Simulation summary

Calculations on interstitial Ar in Aurivillius-phase SrBi2Ta2O9 (space group Cmc21) with DFT-r2SCAN (remark: the guest may have taken a host atom's site) yield a Bader charge of the Ar atom (defect charge +2) of -0.01 e.